an extra Sr atom in fluorosilicate glass (SiOF) with 7% F, Fermi level at mid-gap
functional: r2SCAN
remark: not checked against measurements; the glass is a bond-switching model
ground-state charge state: 2 e

wurtzite-type AlN with lithium substituted on 4.17% and tantalum on 4.17% of the cation sites, zero stress, one Al$_{44}$Li$_2$Ta$_2$N$_{48}$ special quasirandom structure (SQS), single-domain
functional: r2SCAN+rVV10
clamped-ion contribution to the piezoelectric constant e33: -0.45 C m⁻²
e33 (internal-strain contribution): 2.21 C m⁻²
elastic constant C33 without internal-strain relaxation: 453 GPa

beta-Ga$_2$O$_3$ (C2/m) containing 1.6×10²¹ zirconium atoms per cubic centimeter in place of 4.17% of its gallium atoms, periodic array of neutral dopants, site beside 6 O, at the undoped r2SCAN lattice, site symmetry m
functional: r2SCAN
remark: not checked against measurements
lattice strain along a if the cell were freed: 0.914 %
lattice strain along b if the cell were freed: 0.816 %
lattice strain normal to a and b if the cell were freed: 0.602 %
fractional lattice constant change divided by dopant number density: 4.90 Å3
calculated change in E$_g$ due only to the lattice strain from the dopants: -0.186 eV

aminated monoclinic HfO2(001), with 3.8 bridging NH2 and 3.8 bridging OH per nm², etch step *Hf + *OH + HCl(g) → *Hf-Cl + H2O(g) (HCl turning OH into H2O), 1.06 nm² cell
functional: rev-vdW-DF2//r2SCAN+rVV10
remark: not checked against measurements; other bonds change too; the surface is metastable, as it has a lower form
reverse activation energy from the adsorbed products: 1.05 eV
overall barrier including desorption (largest rise from any state to a later one): 1.93 eV

cubic copper (Cu) (Fm$\bar{3}$m), freestanding nanowire (growth direction [110], diameter 0.63 nm), 7 atoms per period
functional: RPBE on rescaled r2SCAN geometries
remark: this method missed its lab check on elements' work functions
work function: 4.29 eV

cubic zinc telluride (ZnTe) (F$\bar{4}$3m), vacancy Frank partial, b = 1/3⟨111⟩, line direction ⟨110⟩, stacking fault on (111), lowest-energy core structure found, dislocation dipole array with core separation 20 Å
functional: r2SCAN
remark: not checked against measurements; a split core, whose energy depends on the cell
average dislocation core energy of the Te-core and Zn-core dislocations, core cutoff radius b: 0.581 eV/Å
average line energy of the Te- and Zn-terminated dislocation cores, sum of core, elastic strain and fault terms: 0.721 eV/Å

(110) superlattice composed of the perovskites SrTiO$_3$ and SrHfO$_3$, 1 and 1 cation planes in turn, stress-free, space group P21, pseudocubic axes a ≤ b, single domain at 0 K and fixed strain
functional: LDA
remark: the same calculation in r2SCAN+rVV10 missed its lab check; the cell is polar, so this may be a frozen ferroelectric's response; omits the quantum motion that keeps real SrTiO3 non-polar
out-of-plane ε$_r$ between E = ±1 MV/cm: 50.6
electric-field-induced polarisation along the stacking direction at 1 MV/cm: 4.40 μC/cm²
capacitive energy density with an electric field of 1 MV/cm across the layers: 2.19 J/cm³

amorphous SiO$_2$ with 4.1 OH per 100 Å² of surface, reaction O-H* + HfCp(NMe2)3 → O-Hf(C5H5)(NMe2)2* + HNMe2 (HfCp(NMe2)3 = (cyclopentadienyl)tris(dimethylamido)hafnium) at a full inhibitor layer of pivalic acid (bound by tBuCOOH + OH* → C5H9O2* + H2O; 2.8 per nm²), less one molecule per cell,, 1.45 nm² surface unit cell
functional: ωB97M-V//r2SCAN+rVV10
remark: not checked against measurements; one patch of a glass that a learned potential made; the slab has a lower form
reaction energy before product desorption, relative to the separated reactants: -0.71 eV

amorphous InGaZnO4 (cooled at 270 K/ps), O atom (bonded to 3 In and 1 Ga at 1.90 to 2.46 Å), defect-free, quenched sample 6
functional: r2SCAN
remark: such values missed their lab check; a learned potential made the glass
C_Q (e²qQ/h) of ¹⁷O: 2.21 MHz
η (EFG): 0.23

cyclo[CH(SiI3)CHCHCHCH] adsorbed on Si-terminated CoSi2(111)
functional: RPBE//rev-vdW-DF2
remark: the same calculation in rev-vdW-DF2 missed its lab check
E$_{ads}$ (negative if bound): 0.54 eV
formation energy relative to HI(g), SiH$_4$(g), CH$_4$(g) and H$_2$(g): 5.41 eV

dissociation of adsorbed HF into adsorbed F and H on Al/Rh-terminated RhAl(110)
functional: harmonic transition-state theory on rev-vdW-DF2
remark: this method missed its lab check on barriers
log10 k$_f$(200 °C) in s⁻¹: 11.6
log10 k$_f$(300 °C) in s⁻¹: 11.5
log10 k$_f$(400 °C) in s⁻¹: 11.5
log10 of the reverse rate coefficient in s⁻¹ per surface site at 300 °C, for unit coverages of the reacting species: 2.4
base-10 logarithm of the reactive sticking coefficient at 300 °C: -0.4

Al$_{0.67}$Sc$_{0.33}$N:As (wurtzite, 2.08% of anion sites substituted), fully relaxed, single Al$_{32}$Sc$_{16}$N$_{47}$As SQS
functional: r2SCAN+rVV10
volume/cation: 23.36 Å3
lattice parameter ratio c/a: 1.526
average internal structural parameter u: 0.3964

amorphous Ta$_2$O$_5$ with 4.7 OH per 100 Å² of surface, MoCl5 adsorbed on a full inhibitor layer of bis(dimethylamino)dimethylsilane (bound by SiMe2(NMe2)2 + H* → SiC4H12N* + C2H7N; 3.1 per nm²), less one molecule per cell,, supercell area 1.27 nm², p$_{gas}$ = 10 Pa
functional: transition-state theory on r2SCAN+rVV10
remark: not checked against measurements; one patch of a glass that a learned potential made; the adsorbed precursor is ionized, so this holds only at about one per cell; the slab has a lower form; with estimated vibrations
base-10 logarithm of the equilibrium fractional coverage of the intact adsorbate at 400 °C, without reactions: -6.0

Ru(0001), with a quarter layer of O in hcp hollows (2×2), B atom (bonded to 4 H and B, and to Ru of the surface) of intact adsorbed B2H6, coverage 0.99 per nm²
functional: PBEsol ΔSCF on r2SCAN+rVV10 geometries
remark: its lab check passed, but had no case like this; at best metastable, as a reacted form is lower
E$_B$(B 1s) (E$_F$ = 0, calibrated to one experimental line): 189.90 eV

gaseous BH3(OMe2), name: (dimethyl ether)trihydridoboron
functional: ωB97X-D3(BJ)
r(B-H) (center to ligand): 1.211 Å
B–O interatomic distance: 1.652 Å
H–B–H interatomic angle: 115 °
smallest angle between B–H and B–O bonds at the same B atom: 103 °
widest angle at boron between B–H and B–O bonds: 104 °

gas-phase dissociative electron attachment e⁻ + Cu(dmap) → Cu⁻ + dmap, dmap: 1-dimethylamino-2-propoxo
functional: ωB97M-V//ωB97X-D3(BJ)
remark: not checked against measurements
thermochemical onset at 0 K: 2.03 eV